non-crystalline HfO2 with 6.7 surface OH groups per square nanometer, (cyclopentadienyl)trimethoxohafnium adsorbed on a full inhibitor layer of butanethiol (bound by BuSH + OH* → C4H9S* + H2O; 3.3 per nm²), 1.19 nm² cell
functional: optB88-vdW//r²SCAN+rVV10
remark: not checked against measurements; one patch of a glass that a learned potential made
molecular adsorption energy (negative if bound): -0.96 eV

bare Ru(0001) slab, reaction HfCl4 → HfCl3* + Cl* at a full inhibitor layer of butylsilane (bound by SiH3(nBu) → SiC4H10* + H2; 6.3 per nm²), less one molecule per cell,, 1.57 nm² cell
functional: rev-vdW-DF2//r²SCAN+rVV10
remark: not checked against measurements; the inhibitors move aside, over an unknown barrier; the reference layer relaxed to a lower form; the top may be a constrained point on the way into the layer
ΔE_TS (vs. separated reactants): 2.27 eV
ΔE‡ shift of the TS level by the inhibitor (inhibited − uninhibited, best site on each): 4.59 eV

amorphous SiO2 with 4.1 OH per nm², dicarbonyl(methylcyclopentadienyl)(nitrosyl)molybdenum adsorbed on a full inhibitor layer of acetic acid (bound by AcOH + OH* → C2H3O2* + H2O; 3.4 per nm²), 1.45 nm² cell
functional: transition-state theory on rev-vdW-DF2//r²SCAN+rVV10
remark: not checked against measurements; one patch of a glass that a learned potential made; the slab has a lower form; with estimated vibrations
Arrhenius E_des for intact molecular desorption at 250 °C: 0.51 eV
decadic logarithm of the molecular desorption rate constant in s⁻¹ at 150 °C: 11.8
decadic logarithm of the molecular desorption rate constant in s⁻¹ at 250 °C: 13.0

TiN(111), with a full layer of O in the places of the next N, and H on one O in three, reaction O-H* + Mo(C6H6)2 → O-Mo(C6H6)(C6H6·H)*, 0.93 nm² cell
functional: rev-vdW-DF2//r²SCAN+rVV10
remark: not checked against measurements; a structure isn't fully relaxed
energy change from isolated reactants to adsorbed products, surface annealed: 0.35 eV

bare W(110), HfI4 adsorbed on a full inhibitor layer of butanethiol (bound by BuSH → C4H9S* + ½ H2; 6.1 per nm²), 1.48 nm² cell
functional: r²SCAN+rVV10
shortest Hf–H distance between the molecule and an inhibitor (Hf in the molecule, H in the inhibitor): 3.41 angstrom
vertical distance of the precursor's Hf above the undisturbed layer's highest heavy atom: 4.1 angstrom
net QTAIM (Bader) charge of the adsorbed species: -0.12 e